Computed values

Task: estimate the r2SCAN+rVV10 result for C11H9CuIN3O in P-1.
Answer: bandgap pressure coefficient αP -109 meV/GPa, calculated band gap volume deformation potential 1.22 eV, calculated hydrostatic deformation potential of the lowest direct gap (dE/d ln V) 1.12 eV and bulk modulus of elasticity 11.2 GPa

Q: What does r2SCAN+U+rVV10 give for NaMnBr5 in P-1, no. 2?
A: The shortest Mn–Br distance is 2.43 Å and the shortest Na–Br distance is 2.93 Å.

Q: What does DFT (r2SCAN) give for NaAgNpS3 in P21/m, no. 11?
A: The calculated smallest valence-to-conduction band separation at the same k-point is 1.10 eV and the calculated energy gap including spin-orbit interaction is 0.88 eV.

Task: estimate the DFT (r2SCAN) result for Nb2GaC in R-3m, no. 166.
Answer: C 2p electron count per atom (filled states) 3.1 and occupied C 2p band centre relative to EF -4.89 eV

Task: estimate the r2SCAN shifted to the HSE06 gap result for Rb2SeOF4 in Cmcm.
Answer: refractive index n along [100] at λ = 589 nm 1.62, refractive index nb at 589 nm 1.55 and index of refraction along c at a wavelength of 589 nm 1.61

Q: What does r2SCAN+rVV10 give for Na2UTi2Te6 in C2/m, no. 12?
A: The mean atomic volume is 30.1 A^3/atom.

Task: estimate the r2SCAN+rVV10 result for RbErZnS3 in Cmcm, no. 63.
Answer: hole effective mass along a 0.33 m_0, mh* (∥ c) 2.9 m_0 and hole mass along the b-axis 4.6 m_0

Q: What does DFT (r2SCAN) give for Ag2Al3 in P1?
A: The reflectivity (450 nm) is 74 %, the reflectivity (550 nm) is 75 %, the reflectivity (633 nm) is 78 % and the reflectivity (650 nm) is 79 %.

Q: What does DFT (r2SCAN) give for Y3Au2Ga3 in Cmcm, no. 63?
A: The real dielectric function ε1(633 nm) is -3.5 and the imaginary part of the dielectric constant at a wavelength of 633 nm is 13.

Q: What does r2SCAN+rVV10 give for Cs3Tl2NpCl9 in P-3m1, no. 164?
A: The energy offset ΔE to the next same-spin valence band is 0.30 eV.

Q: What does r2SCAN+U+rVV10 shifted to the HSE06 gap give for Tl2AgVBr6 in P-1?
A: The refractive index in the long-wavelength limit is 2.20, the ε∞ is 4.84, the index of refraction n for 589 nm light is 2.35, the long-wavelength refractive-index anisotropy is 0.026, the birefringence Δn at 589 nm is 0.072 and the threshold energy for direct absorption of 1 per micrometer is 2.36 eV.

Task: estimate the DFT (r2SCAN) result for Mg5CuZn in P4/mmm, no. 123.
Answer: real dielectric function ε1(633 nm) -21 and imaginary part of the dielectric constant at a wavelength of 633 nm 26

Q: What does r2SCAN+rVV10 shifted to the HSE06 gap give for K2Cr2AsSe6 in C2/m, no. 12?
A: The refractive index in the long-wavelength limit is 2.98, the ε∞ is 8.86, the index of refraction n for 589 nm light is 3.46, the long-wavelength refractive-index anisotropy is 0.569, the birefringence Δn at 589 nm is 1.018 and the threshold energy for direct absorption of 1 per micrometer is 1.08 eV.

Task: estimate the r2SCAN+rVV10 result for C12H24Si3 in Fdd2, no. 43.
Answer: Si 3p electron count per atom (filled states) 1.9, C 2p electron count per atom (filled states) 3.5, occupied C 2p band centre relative to the VBM -2.69 eV, H 1s electron count per atom (filled states) 0.8 and occupied H 1s band centre relative to the VBM -5.07 eV

Q: What does DFT (r2SCAN) give for HfRhAs in Pnma?
A: The Hf 5d electron count per atom (filled states) is 3.1, the occupied Hf 5d band centre relative to EF is -3.13 eV, the Rh 4d electron count per atom (filled states) is 8.3, the occupied Rh 4d band centre relative to EF is -3.02 eV, the As 4s electron count per atom (filled states) is 1.4 and the occupied As 4s band centre relative to EF is -12.75 eV.

Task: estimate the r2SCAN+rVV10 result for PbSn2Br6 in R-3m, no. 166.
Answer: average Pb Bader charge 1.18 e, average Sn Bader charge 1.19 e and average Br Bader charge -0.59 e